Simulation summary

DFT-PBEsol gives AlInNi2Pt2Ti2 (P-4m2, #115) a lowest q = 0 optical phonon frequency ν_opt (minus sign if imaginary) of 62.12 cm-1. DFT (r2SCAN) predicts that Pb2AgLiBr6 (R3, #146) has a lowest q = 0 optical phonon frequency ν_opt (minus sign if imaginary) of 37.04 cm-1, a direction-averaged optical dielectric constant of 4.413, a long-wavelength index of refraction (isotropic average) of 2.101 and a signed birefringence (nε − nω) of -0.027. DFT-PBEsol gives Hg4CdTe5 (Imm2, #44) a lowest q = 0 optical phonon frequency ν_opt (minus sign if imaginary) of 19.63 cm-1. PET-MAD-S 1.6 (machine-learned potential) predicts that SnPb2Mg2S5 (R3m, #160) (under 3 GPa) has a lowest q = 0 optical phonon frequency ν_opt (minus sign if imaginary) of 39.63 cm-1. MACE-MPA-0 (machine-learned potential) predicts that Pb3CdSn2S6 (Amm2) has a lowest q = 0 optical phonon frequency ν_opt (minus sign if imaginary) of -95.05 cm-1. SevenNet-l3i5 (machine-learned potential) predicts that PdBaGe3 (I4mm, #107) (uniaxially strained by -1% along [110]) has a lowest q = 0 optical phonon frequency ν_opt (minus sign if imaginary) of 61.96 cm-1. hybrid DFT (HSE06) predicts that MgTi5 (P-6m2) has a lowest q = 0 optical phonon frequency ν_opt (minus sign if imaginary) of 55.66 cm-1. DFT (r2SCAN) gives BiYCu2O6 (R3, #146) (remark: doubtful) a lowest q = 0 optical phonon frequency ν_opt (minus sign if imaginary) of 111.2 cm-1. PET-OMAD-S (machine-learned potential) predicts that Zn2SnHgTe4 (I-4, #82) has a lowest q = 0 optical phonon frequency ν_opt (minus sign if imaginary) of 22.55 cm-1. MACE-MPA-0+D3(BJ) (machine-learned potential) predicts that chalcopyrite GaCuTe2 has a lowest q = 0 optical phonon frequency ν_opt (minus sign if imaginary) of 56.98 cm-1. hybrid DFT (HSE06) gives L12 Rh3Zr (+3.6% biaxial strain in (111), no Poisson relaxation) a lowest q = 0 optical phonon frequency ν_opt (minus sign if imaginary) of 129.3 cm-1. SevenNet-l3i5 (machine-learned potential) gives GaAl2Zn3Ir6 (Immm, #71) (shear strain of +1.2% between the [001] and [010] directions) a lowest q = 0 optical phonon frequency ν_opt (minus sign if imaginary) of 78.56 cm-1. rVV10 predicts that h-BN (P6_3/mmc, #194) (shear strain of +1.5% between the [11-20] and [1-100] directions) has a lowest q = 0 optical phonon frequency ν_opt (minus sign if imaginary) of 49.67 cm-1. MACE-MPA-0 (machine-learned potential) predicts that In2Al2N2PAs (Pmm2, #25) ((100)-plane biaxial strain: +2%) (remark: doubtful: it relaxed to a cell whose proportions differ from the given one's by over 8%) has a lowest q = 0 optical phonon frequency ν_opt (minus sign if imaginary) of 64.36 cm-1. hybrid DFT (HSE06) predicts that SnZnAg2S4 (I-42m, #121) (+1.5% biaxial strain in (001), no Poisson relaxation) has a lowest q = 0 optical phonon frequency ν_opt (minus sign if imaginary) of 50.60 cm-1. PET-OMat-S (machine-learned potential) predicts that GaCu3Sc2 (R-3m, #166) has a lowest q = 0 optical phonon frequency ν_opt (minus sign if imaginary) of 101.9 cm-1. DFT (r2SCAN) gives Ag3Pt (Pm-3m, #221) (uniaxially strained by +3% along [111]) (remark: doubtful: differences from other cells or methods may come from unequal k-meshes, smearings or other settings) a lowest q = 0 optical phonon frequency ν_opt (minus sign if imaginary) of 102.0 cm-1. r²SCAN+rVV10 gives Mo2ReNbSe8 (Pmm2, #25) a lowest q = 0 optical phonon frequency ν_opt (minus sign if imaginary) of 26.48 cm-1. hybrid DFT (HSE06) predicts that BVO4 (I-4, #82) has a lowest q = 0 optical phonon frequency ν_opt (minus sign if imaginary) of 91.84 cm-1. PET-OMAD-S (machine-learned potential) gives V4WSc (F-43m, #216) a lowest q = 0 optical phonon frequency ν_opt (minus sign if imaginary) of 142.5 cm-1. DFT (r2SCAN) gives AgCu2AsSe4 (I-42m) (on the lattice of AgCu2AsS4) a lowest q = 0 optical phonon frequency ν_opt (minus sign if imaginary) of -50.50 cm-1. BEEF-vdW predicts that Sr2BN2Cl (R-3m) has a lowest q = 0 optical phonon frequency ν_opt (minus sign if imaginary) of 51.09 cm-1. PET-OMAD-S (machine-learned potential) predicts that Sc2PBi (P63/mmc) has a lowest q = 0 optical phonon frequency ν_opt (minus sign if imaginary) of 53.39 cm-1. DFT-PBEsol predicts that Mn5Si (Cmmm, #65) (under 6 GPa) has a lowest q = 0 optical phonon frequency ν_opt (minus sign if imaginary) of 144.2 cm-1.